| formula | space group | case | functional | remark | result |
|---|---|---|---|---|---|
| Ca6S5 | C2/m | - | PET-MAD-S 1.6+D3(BJ) (machine-learned potential) | without LO-TO splitting | highest-frequency Γ mode without LO–TO splitting 266 cm-1 |
| PtRu2Sc3 | - | slab model of the (101) surface, thickness ≈ 12 Å, indexed as {310} in the underlying cubic cell | PBEsol | - | a-axis lattice constant 3.204 Å; lattice parameter b 10.03 Å; mean nearest-neighbor separation 2.655 Å; vertical height h between the lowest and highest atoms 10.83 Å |